DFT results

bixbyite In2O3 [Ia-3], Zn on In's site, charge +1, spin 1, on the In site with 6 O at a mean 2.19 Å, about C2 symmetry, nucleus: In with 6 O at 2.14 to 2.21 Å, 2.16 Å from the atom with the most spin, mean of 2 alike; PBEsol on HSE06 geometries (remark: a lower, rearranged state exists; the isotropic part lacks core polarization); indium-115 isotropic HFC constant: -61.4 MHz; anisotropic ¹¹⁵In hyperfine interaction constant b (A∥ = a + 2b): -1.16 MHz
InGaZnO4 [No. 10], pair made of a missing zinc atom and interstitial hydrogen, Ga and Zn ordered in rows, charge 0, spin 1/2, about C1 symmetry, nucleus: In with 6 O at 2.14 to 2.24 Å, 3.08 Å from the atom with the most spin; PBEsol on HSE06 geometries (remark: this charge is never the stable one; the isotropic part lacks core polarization); indium-115 isotropic HFC constant: -18.8 MHz; anisotropic ¹¹⁵In hyperfine interaction constant b (A∥ = a + 2b): -0.38 MHz